Q: What does DD-RSH-CAM give for iridium replacing indium (IrIn) in zinc-blende indium phosphide in F-43m, cubic?
A: The emission bandwidth at 300 K for hole capture by a center of charge 0 is 0.29 eV.